First-principles data

Crystal, Space group, Functional, Formation energy [eV/atom], measured
palladium ditelluride, "Pa3̄, no. 205", GGA-PBEsol, -0.33, "PdTe2 (P-3m1): formation enthalpy -75.75 kJ/mol (298.15 K, solution calorimetry)"